{"formula": "N at the Σ13 (431)[-111] STGB in fcc Cu", "case": "one solute atom per 0.98 nm²", "xc": "r2SCAN meta-GGA", "remark": "only its sign was checked against measurements", "effect of solute on work of separation, per solute atom, Rice-Wang (positive = cohesion-enhancing, negative = embrittling), without solute rearrangement to other surface sites [eV]": -0.14, "change in work of separation per area, solute retained at the site exposed by cleavage [J m⁻²]": -0.02}